DFT results

compound; functional; remark; result
In0.5Ga0.5As0.5625P0.4375/Ga0.6875Al0.3125As interface, coherently strained to (001)-oriented GaAs; HSE06+SOC; -; "band offset CBM(Al0.3125Ga0.6875As) − CBM(In0.5Ga0.5As0.5625P0.4375) 0.376 eV; band offset VBM(In0.5Ga0.5As0.5625P0.4375) − VBM(Al0.3125Ga0.6875As) 0.0802 eV; computed bandgap of In0.5Ga0.5As0.5625P0.4375 1.26 eV; computed bandgap of Ga0.6875Al0.3125As 1.72 eV"
ZnTe0.6875S0.3125/ZnTe interface, coherently strained to (001)-oriented InP; HSE06+SOC; -; "band offset CBM(ZnTe) − CBM(ZnS0.3125Te0.6875) 0.575 eV; band offset VBM(ZnS0.3125Te0.6875) − VBM(ZnTe) -0.306 eV; computed bandgap of ZnTe0.6875S0.3125 1.75 eV; computed bandgap of ZnTe 2.02 eV"
BiInO3/AgTaO3 interface, coherently strained to (001)-oriented NdScO3; a dielectric-dependent hybrid+SOC; this method failed a lab check: barrier for electrons; band offset CBM(AgTaO3) − CBM(BiInO3) -0.390 eV
In0.5Ga0.5As0.9375Sb0.0625/Al0.5625Ga0.4375As0.4375Sb0.5625 interface, coherently strained to (001)-oriented In0.75Ga0.25As; HSE06+SOC; -; "band offset CBM(Al0.5625Ga0.4375As0.4375Sb0.5625) − CBM(In0.5Ga0.5As0.9375Sb0.0625) 0.992 eV; band offset VBM(In0.5Ga0.5As0.9375Sb0.0625) − VBM(Al0.5625Ga0.4375As0.4375Sb0.5625) -0.0683 eV; computed bandgap of In0.5Ga0.5As0.9375Sb0.0625 0.414 eV; computed bandgap of Al0.5625Ga0.4375As0.4375Sb0.5625 1.34 eV"
In0.375Ga0.625As/In0.1875Al0.8125As0.875Sb0.125 on In0.375Ga0.625As(001); HSE06+SOC; -; "band offset CBM(In0.1875Al0.8125As0.875Sb0.125) − CBM(In0.375Ga0.625As) 0.765 eV; band offset VBM(In0.375Ga0.625As) − VBM(In0.1875Al0.8125As0.875Sb0.125) 0.267 eV; computed bandgap of In0.375Ga0.625As 0.743 eV; computed bandgap of In0.1875Al0.8125As0.875Sb0.125 1.78 eV"
Si0.15625Ge0.78125Sn0.0625/Ge0.1875Si0.8125 interface, coherently strained to (001)-oriented Si0.75Ge0.25; HSE06+SOC; -; "band offset CBM(Si0.8125Ge0.1875) − CBM(Si0.15625Ge0.78125Sn0.0625) -0.270 eV; band offset VBM(Si0.15625Ge0.78125Sn0.0625) − VBM(Si0.8125Ge0.1875) 0.782 eV; computed bandgap of Si0.15625Ge0.78125Sn0.0625 0.495 eV; computed bandgap of Ge0.1875Si0.8125 1.01 eV"
Cd0.6875Zn0.3125Se/Cd0.5Mg0.5S0.4375Se0.5625 interface, coherently strained to (001)-oriented InP; HSE06+SOC; -; "band offset CBM(Cd0.5Mg0.5S0.4375Se0.5625) − CBM(Zn0.3125Cd0.6875Se) 0.406 eV; band offset VBM(Zn0.3125Cd0.6875Se) − VBM(Cd0.5Mg0.5S0.4375Se0.5625) 0.647 eV; computed bandgap of Cd0.6875Zn0.3125Se 1.56 eV; computed bandgap of Cd0.5Mg0.5S0.4375Se0.5625 2.61 eV"
InAs/In0.4375Al0.5625As0.9375Sb0.0625 interface, coherently strained to (001)-oriented InAs; HSE06+SOC; -; "band offset CBM(In0.4375Al0.5625As0.9375Sb0.0625) − CBM(InAs) 0.658 eV; band offset VBM(InAs) − VBM(In0.4375Al0.5625As0.9375Sb0.0625) 0.0345 eV; computed bandgap of InAs 0.300 eV; computed bandgap of In0.4375Al0.5625As0.9375Sb0.0625 0.992 eV"
In0.1875Ga0.8125As0.25Sb0.75/In0.0625Al0.9375As0.0625Sb0.9375 interface, coherently strained to (001)-oriented GaSb; HSE06+SOC; -; "band offset CBM(In0.0625Al0.9375As0.0625Sb0.9375) − CBM(In0.1875Ga0.8125As0.25Sb0.75) 0.788 eV; band offset VBM(In0.1875Ga0.8125As0.25Sb0.75) − VBM(In0.0625Al0.9375As0.0625Sb0.9375) 0.333 eV; computed bandgap of In0.1875Ga0.8125As0.25Sb0.75 0.313 eV; computed bandgap of In0.0625Al0.9375As0.0625Sb0.9375 1.43 eV"
Ga0.375Al0.625N/Al0.9375In0.0625N interface, coherently strained to (10−10)-oriented AlN; HSE06+SOC; -; "band offset CBM(In0.0625Al0.9375N) − CBM(Al0.625Ga0.375N) 0.119 eV; computed bandgap of Ga0.375Al0.625N 4.71 eV; computed bandgap of Al0.9375In0.0625N 5.04 eV"
GaSb0.75As0.25/AlAs interface, coherently strained to (001)-oriented In0.28Al0.72As; HSE06+SOC; -; "band offset CBM(AlAs) − CBM(GaAs0.25Sb0.75) -0.171 eV; band offset VBM(GaAs0.25Sb0.75) − VBM(AlAs) 1.28 eV; computed bandgap of GaSb0.75As0.25 0.695 eV; computed bandgap of AlAs 1.80 eV"
In0.5625Ga0.4375As/In0.125Al0.875As0.625Sb0.375 on InP(001); HSE06+SOC; -; "band offset CBM(In0.125Al0.875As0.625Sb0.375) − CBM(In0.5625Ga0.4375As) 0.946 eV; band offset VBM(In0.5625Ga0.4375As) − VBM(In0.125Al0.875As0.625Sb0.375) 0.0412 eV; computed bandgap of In0.5625Ga0.4375As 0.601 eV; computed bandgap of In0.125Al0.875As0.625Sb0.375 1.59 eV"
β-Ga1.75Al0.25O3/β-Ga0.5Al1.5O3 interface, coherently strained to (001)-oriented β-AlGaO3; a dielectric-dependent hybrid+SOC; -; "band offset CBM(β-Ga0.5Al1.5O3) − CBM(β-Ga1.75Al0.25O3) 1.19 eV; computed bandgap of β-Ga1.75Al0.25O3 5.45 eV; computed bandgap of β-Ga0.5Al1.5O3 6.91 eV"
Ge/Ge0.375Si0.625 interface, coherently strained to (110)-oriented Ge; HSE06+SOC; -; "band offset CBM(Si0.625Ge0.375) − CBM(Ge) -0.224 eV; band offset VBM(Ge) − VBM(Si0.625Ge0.375) 0.376 eV; computed bandgap of Ge 0.716 eV; computed bandgap of Ge0.375Si0.625 0.867 eV"
In0.3125Ga0.6875As0.125Sb0.875/Al0.75In0.25Sb interface, coherently strained to (001)-oriented GaSb; HSE06+SOC; -; "band offset CBM(In0.25Al0.75Sb) − CBM(In0.3125Ga0.6875As0.125Sb0.875) 0.697 eV; band offset VBM(In0.3125Ga0.6875As0.125Sb0.875) − VBM(In0.25Al0.75Sb) 0.232 eV; computed bandgap of In0.3125Ga0.6875As0.125Sb0.875 0.333 eV; computed bandgap of Al0.75In0.25Sb 1.26 eV"
In0.25Ga0.75As0.25Sb0.75/GaSb interface, coherently strained to (001)-oriented InAs; HSE06+SOC; -; "band offset CBM(GaSb) − CBM(In0.25Ga0.75As0.25Sb0.75) 0.339 eV; band offset VBM(In0.25Ga0.75As0.25Sb0.75) − VBM(GaSb) -0.0753 eV; computed bandgap of In0.25Ga0.75As0.25Sb0.75 0.347 eV; computed bandgap of GaSb 0.610 eV"
Cd0.6875Zn0.3125Te/MgTe interface, coherently strained to (001)-oriented Zn0.1875Cd0.8125Te; HSE06+SOC; -; "band offset CBM(MgTe) − CBM(Zn0.3125Cd0.6875Te) 0.882 eV; band offset VBM(Zn0.3125Cd0.6875Te) − VBM(MgTe) 0.763 eV; computed bandgap of Cd0.6875Zn0.3125Te 1.36 eV; computed bandgap of MgTe 3.01 eV"
In0.125Ga0.875As0.125Sb0.875/Ga0.875In0.125Sb interface, coherently strained to (001)-oriented GaSb; HSE06+SOC; -; "band offset CBM(In0.125Ga0.875Sb) − CBM(In0.125Ga0.875As0.125Sb0.875) 0.121 eV; band offset VBM(In0.125Ga0.875As0.125Sb0.875) − VBM(In0.125Ga0.875Sb) -0.0723 eV; computed bandgap of In0.125Ga0.875As0.125Sb0.875 0.404 eV; computed bandgap of Ga0.875In0.125Sb 0.453 eV"
In0.125Ga0.875As0.125Sb0.875/Al0.75In0.25As interface, coherently strained to (001)-oriented InP; HSE06+SOC; -; "band offset CBM(In0.25Al0.75As) − CBM(In0.125Ga0.875As0.125Sb0.875) 0.0742 eV; band offset VBM(In0.125Ga0.875As0.125Sb0.875) − VBM(In0.25Al0.75As) 1.16 eV; computed bandgap of In0.125Ga0.875As0.125Sb0.875 0.517 eV; computed bandgap of Al0.75In0.25As 1.75 eV"
InAs/In0.125Al0.875Sb on In0.125Al0.875Sb(001); HSE06+SOC; -; "band offset CBM(In0.125Al0.875Sb) − CBM(InAs) 1.52 eV; band offset VBM(InAs) − VBM(In0.125Al0.875Sb) -0.129 eV; computed bandgap of InAs 0.100 eV; computed bandgap of In0.125Al0.875Sb 1.49 eV"
CaSnO3/PbHf0.5Ti0.5O3 on La0.5Y0.5ScO3(001); a dielectric-dependent hybrid+SOC; this method failed a lab check: barrier for electrons; band offset CBM(PbHf0.5Ti0.5O3) − CBM(CaSnO3) 0.134 eV
Ge/Sn0.0625Si0.9375 interface, coherently strained to (110)-oriented Si; HSE06+SOC; -; "band offset CBM(Si0.9375Sn0.0625) − CBM(Ge) -0.211 eV; band offset VBM(Ge) − VBM(Si0.9375Sn0.0625) 0.816 eV; computed bandgap of Ge 0.173 eV; computed bandgap of Sn0.0625Si0.9375 0.778 eV"
Hg0.6875Cd0.3125Te/CdTe on CdTe(110); HSE06+SOC; -; "band offset CBM(CdTe) − CBM(Hg0.6875Cd0.3125Te) 0.825 eV; band offset VBM(Hg0.6875Cd0.3125Te) − VBM(CdTe) 0.335 eV; computed bandgap of Hg0.6875Cd0.3125Te 0.107 eV; computed bandgap of CdTe 1.27 eV"
In0.4375Ga0.5625As0.75P0.25/Al0.5Ga0.5As on GaAs(001); HSE06+SOC; -; "band offset CBM(Al0.5Ga0.5As) − CBM(In0.4375Ga0.5625As0.75P0.25) 0.577 eV; band offset VBM(In0.4375Ga0.5625As0.75P0.25) − VBM(Al0.5Ga0.5As) 0.323 eV; computed bandgap of In0.4375Ga0.5625As0.75P0.25 1.06 eV; computed bandgap of Al0.5Ga0.5As 1.96 eV"